DFT results

compound, symmetry, functional, minimum vertical QP gap in eigenvalue-only self-consistent GW with fixed W (evGW0) [eV]
PbS5, P21/m, evGW0 from r²SCAN, 1.00
S10As8O12, Cm, evGW0 from r²SCAN, 2.82
PbSe4, P212121, evGW0 from r²SCAN, 1.84
In2Cs2O3, R32, evGW0 from r²SCAN, 2.89
LiSn2N3, Cmc21, evGW0 from r²SCAN, 2.21
Be2GeSiP4, Pc, evGW0 from r²SCAN, 2.16
ordered Sn0.5Ge0.5Se0.5S0.5, P21/m, evGW0 from r²SCAN, 1.73
AlBe2LiSe4, I-4, evGW0 from r²SCAN, 4.51
MgCs2P2O6, R-3m, evGW0 from r²SCAN, 8.14
AlSi2C2N, R3m, evGW0 from r²SCAN, 5.24
BeZn5Se4Br4, P-42m, evGW0 from r²SCAN, 4.42
AlYS3, Ama2, evGW0 from r²SCAN, 4.35